DFT-PBE predicts that the (001) surface plane of CuAl (#12) (film thickness 4.3 Å) has a γ_surf of 1.1 J m⁻².
DFT-PBE predicts that the (11-20) surface plane of AgCoAs2 (#164) (film thickness 5.7 Å) has a γ_surf of 0.8 J m⁻².